Computed values

| Compound | System | Method | Remark | Distance of closest approach (at 1 eV) [Å] | Distance of closest approach (at 3 eV) [Å] | Distance of closest approach (at 10 eV) [Å] | Distance of closest approach (at 30 eV) [Å] | Distance of closest approach (at 100 eV) [Å] | Distance of closest approach (at 300 eV) [Å] |
|---|---|---|---|---|---|---|---|---|---|
| an isolated pair of neutral Y and Lu atoms | lowest electronic state found, head-on collision, by centre-of-mass energy | scalar-relativistic LDA | not checked against measurements | 2.016 | 1.893 | 1.684 | 1.443 | 1.168 | 0.928 |